[r2SCAN with HSE06 band edges] Ti₃O₃N₂ [Cm], Tiᵢ defect, chemical potentials set by the host's decomposition products: formation energy with Fermi level in mid gap = -0.93 eV
[r2SCAN with HSE06 band edges] In₃GaN₄ [Cm], vanadium-for-Ga substitution, chemical potentials set by the host's decomposition products (remark: further charges may be stable; Its formation energy is below zero at every Fermi level, so either the crystal takes up this defect in bulk, or a competing phase that would limit it isn't listed): formation energy with Fermi level in mid gap = -1.09 eV
[r2SCAN with HSE06 band edges] YF3 [P63/m], Hf on Y's site, in the growth that favours it most: formation energy with Fermi level in mid gap = -1.30 eV
[r2SCAN with HSE06 band edges] Ca₄NiO₆ [R3̄c], Mn_Ni defect, chemical potentials set by the host's decomposition products (remark: further charges may be stable): formation energy with Fermi level in mid gap = 0.16 eV